Simulation summary

Crystal; Functional; Remark; Energy relative to the bulk wurtzite (P63mc) phase [meV per cation]
bulk layered hexagonal (P63/mmc) AlN; one-shot HSE06 on r2SCAN+rVV10 orbitals and geometries; not checked against measurements; 227.3